AuBa₂Ge₃ [Fmmm]; r²SCAN; Bader partial charge averaged over Ba sites: 1.29 e; Bader partial charge averaged over Au sites: -0.90 e; Bader partial charge averaged over Ge sites: -0.56 e
NbHf₅C₅ [C2/m]; r²SCAN; Bader partial charge averaged over Hf sites: 1.73 e; Bader partial charge averaged over Nb sites: 1.86 e; Bader partial charge averaged over C sites: -2.10 e
LaRu2Al10 [Cmcm]; r²SCAN; Bader partial charge averaged over La sites: 1.29 e; Bader partial charge averaged over Ru sites: -4.84 e; Bader partial charge averaged over Al sites: 0.84 e
C15H11ClO4 [P21]; r²SCAN+rVV10; Bader partial charge averaged over C sites: 0.23 e; Bader partial charge averaged over H sites: 0.14 e; Bader partial charge averaged over O sites: -1.20 e; Bader partial charge averaged over Cl sites: -0.23 e